{"compound": "hexagonal La2O3", "space_group": "P-3m1", "system": "interstitial H next to interstitial H, charge +2, at a 4-fold site of O, C1 but nearly Cs symmetry, local vibrational mode: the 2nd highest of 6, shared by the defect's H and H", "method": "HSE06 at r2SCAN's lattice", "harmonic vibrational wavenumber [cm^-1]": 3219}